{"compound": "Pd2PtSn4", "space_group": "C2/m", "method": "r2SCAN", "CIELAB lightness L*": 82, "a* (CIELAB colour)": 1, "CIELAB b* (+ yellow, − blue)": 4, "chroma C*": 4}
{"compound": "KSn(C₂O₄)F", "space_group": "P2₁/c, No. 14", "method": "r2SCAN+rVV10", "E_hull [meV/atom]": 126, "atomization energy per atom [eV per atom]": 5.24, "ρ [g cm⁻³]": 3.41, "spin-orbit-corrected formation energy per atom [eV per atom]": -1.675}